DFT results

formula; space group; system; theory; remark; formation energy from the elements [eV atom⁻¹]
Ga6NbTi; C2/m, No. 12; -; PET-MAD-S 1.6 (machine-learned potential); -; -0.37
PbTiN2; P-6m2; -; r2SCAN meta-GGA; -; 0.05
Hf7Si8Zr; Pmmm, No. 47; -; DFT (PBEsol); -; -0.55
GeHfSiW; Pmmm, No. 47; -; PET-OMAD-S (machine-learned potential); -; -0.15
AlB3N2Sb2; R3m, No. 160; -; BLYP; doubtful: it includes the strain energy of another functional's geometry; 0.19
AsGaS2Se2; Pm, No. 6; -; PET-OMat-S (machine-learned potential); doubtful: it includes the strain energy of another functional's geometry; -0.07
NbO6Sr2Ti; I4/m, No. 87; -; DFT (PBEsol); -; -3.15
Sn2Ge3Se3Te2; R3m; -; DFT (PBE); -; -0.30
Sc2V; P-6m2, No. 187; -; SevenNet-0 (machine-learned potential); -; 0.29
CrGa3Al2; R-3c; -; DFT (PBE); -; -0.02
Ag2TaTi; P4/mmm, No. 123; -; SCAN; doubtful: it includes the strain energy of another functional's geometry; 0.18
C2Co3Mg2Pt3; P-4m2, No. 115; -; MACE-MPA-0 (machine-learned potential); -; -0.12
CGa4; Pm-3m, No. 221; -; DFT (PBE); -; 0.66
Cl7Co2K3; I4/mmm, No. 139; -; DFT-LDA; doubtful: it includes the strain energy of another functional's geometry; -1.33
PtAu; Pm-3m; -; rSCAN; -; 0.12
SrAl2Si2; P-3m1; -; PW91; -; -0.36
Ru3Si3VZr2; Amm2, No. 38; -; DFT-LDA; doubtful: it includes the strain energy of another functional's geometry; -0.81
BaHf3O9Sr2; P4/mmm, No. 123; -; DFT (PBEsol); -; -3.48
BiCoMg2O6; Cmcm, No. 63; -; PBE+U; -; -1.90
BrCl3Mg2; P-6m2, No. 187; -; PBEsol+D3(BJ); -; -1.73
Ba2O6SnTi; P4mm, No. 99; Pm before optimization; rSCAN; -; -2.99
N2NbTa; Cm, No. 8; -; DFT (PBE); -; -1.20
AsIn2Sb; P-4m2, No. 115; -; DFT (PBEsol); -; -0.11
AlAsGaP; I212121, No. 24; -; PET-OMat-S (machine-learned potential); -; -0.46
C3Ge3PbSi5; Cm, No. 8; -; DFT-LDA; doubtful: it includes the strain energy of another functional's geometry; 0.26
Ag2AlCo; Fm-3m, No. 225; -; DFT-LDA; doubtful; 0.12
Pb2Si3C2Ge3; R3m; -; DFT (PBE); -; 0.49
FeLaPtSi2; I-4m2, No. 119; -; MACE-MPA-0 (machine-learned potential); -; -0.85
BiIn3O6; R3, No. 146; -; DFT-LDA; -; -1.86
Nb3Sb4Ta; Pmm2, No. 25; -; MACE-MPA-0+D3(BJ) (machine-learned potential); -; -0.13
S7SeV2W2; Pm, No. 6; -; PBE+D3(BJ); -; -0.92
NbO6Pb2Sc; Amm2, No. 38; -; SevenNet-l3i5 (machine-learned potential); -; -2.25